{"formula": "YLaO₂I₂", "sg": "Imma, orthorhombic", "xc": "r2SCAN+D3(BJ)", "remark": "doubtful", "effective mass of electrons [m_e]": 1.23}
{"formula": "Pb₅Se₄Te", "sg": "C2/m, monoclinic", "xc": "GGA-PBEsol", "remark": "doubtful: the gap is so narrow that the bands may be inverted", "effective mass of electrons [m_e]": 0.10}
{"formula": "InGaS3", "sg": "Cc", "xc": "GGA-PBE", "effective mass of electrons [m_e]": 0.22}
{"formula": "Cd₅S₂Se₂Te", "sg": "Imm2, orthorhombic", "xc": "rev-vdW-DF2", "remark": "doubtful: the gap is so narrow that the bands may be inverted", "effective mass of electrons [m_e]": 0.06}
{"formula": "TiZrPbSrO₆", "sg": "Pm, monoclinic", "xc": "GGA-PBE", "remark": "doubtful", "effective mass of electrons [m_e]": 0.98}
{"formula": "AlIn₂Cu₃O₆", "sg": "C2/m, monoclinic", "xc": "RPBE", "effective mass of electrons [m_e]": 0.48}
{"formula": "BiLiCl₄", "sg": "C2/m, monoclinic", "xc": "PBE+D3(BJ)", "remark": "doubtful", "effective mass of electrons [m_e]": 0.76}
{"formula": "Mg₄AsCl₅", "sg": "P-62m, hexagonal", "xc": "SCAN", "effective mass of electrons [m_e]": 0.32}
{"formula": "Zn₆CdMgO₈", "sg": "Imm2, orthorhombic", "xc": "GGA-PBEsol", "effective mass of electrons [m_e]": 0.18}
{"formula": "Zn₂Cd₂TeSe₃", "sg": "R3m, rhombohedral", "xc": "GGA-PBEsol", "effective mass of electrons [m_e]": 0.06}
{"formula": "NbTaScYO₈", "sg": "P2, monoclinic", "xc": "GGA-PBEsol", "remark": "doubtful", "effective mass of electrons [m_e]": 2.67}
{"formula": "GeSb2SeTe3", "sg": "R3m", "case": "sheet, 1 layer", "xc": "rev-vdW-DF2", "effective mass of electrons [m_e]": 0.10}